Computed values

[r²SCAN+rVV10] (0001)-oriented SiC (4H polytype) with one hydrogen atom bonded to each uppermost silicon atom, band of the antisymmetric Mo-O stretch of O bonded to Mo (one mode per cell) at the reacting site after the step Si-H* + MoO2Cl2 → Si-MoO2Cl* + HCl, 1.0 nm² surface cell (remark: the product may have lower forms): harmonic vibrational frequency = 986 cm^-1, harmonic wavenumber with deuterium substituted for hydrogen = 986 cm^-1